Within r2SCAN+rVV10, Sc₃MgO in Pm3̄m is found to have an elongation of the equilibrium shape of 1, a flatness of the equilibrium shape of 1, a share of the equilibrium shape on its main form of face of 40 %, a mean surface energy of the equilibrium shape of 1.489 J/m², a formation energy of a 5 nm particle of -1.142 eV per atom and a sphericity of the equilibrium shape of 0.96.
ScV₆Ge₆ in P6/mmm was studied in r²SCAN, where its shear modulus equals 108 GPa and its Young's modulus equals 262 GPa.
a (001)-oriented YRh₃Sb surface in I4mm was studied in the study of adsorption in HSE06+D4 (starting from r2SCAN's structures), where its adsorption energy of H by HSE06+D4 equals -1.06 eV.
a (201)-oriented As₄Se₃ surface in Pnma was studied in r2SCAN+rVV10, where its surface energy equals 0.2 J/m².
Within r²SCAN, Bi3InS6 in R3m is found to have a bulk modulus of 24 GPa.
a (011̄2)-oriented HgSn₂As₂ surface in R3̄m was studied in r2SCAN+rVV10, where its work function equals 4.5 eV.
a (010)-oriented SrYCuTe₃ surface in Cmcm was studied in r2SCAN+rVV10, where its surface energy equals 0.6 J/m².
AgHg₂BS₄ in Pmn2₁ was studied in HSE, where its net moment equals 0.0 μB per atom.
K₂CdTe₂ in Ibam was studied in r2SCAN+rVV10, where its net moment equals 0.0 μB per atom.
Within r²SCAN, LaRhGe₂ in Cmcm is found to have a shear modulus of 43 GPa and a Young's modulus of 114 GPa.
a (101̄0)-oriented La₃AgSnS₇ surface in P6₃ was studied in r2SCAN+rVV10 (remark: about 0.7 eV less on a face of like energy), where its semilocal electron affinity equals 3.61 eV and its semilocal ionisation energy equals 5.99 eV.
PbZn₃₁O₁₆S₁₆ in C2 was studied in r2SCANh, where its net moment equals 0.0 μB per atom.
Within GGA-PBEsol, pyrochlore La₂Ir₂O₇ is found to have an energy of formation of -2.1 eV per atom.
Within r²SCAN, WRu₇ in Fm3̄m is found to have a density of 13.37 g/cm³, an energy above competing phases of 112 meV/atom, a cohesive energy of 6.43 eV/atom and a states at Fermi level of 1.07 per eV per atom.
marcasite FeS2 in Pnnm was studied in HSE, where its calculated least direct gap equals 2.92 eV.
a (0001)-oriented Mn₂GaC MAX phase surface (slab: large) was studied in r²SCAN, where its adsorption energy of N by r2SCAN equals -0.43 eV, its adsorption energy of O by r2SCAN equals -1.24 eV and its adsorption energy of N less that of O by r2SCAN equals 0.815 eV.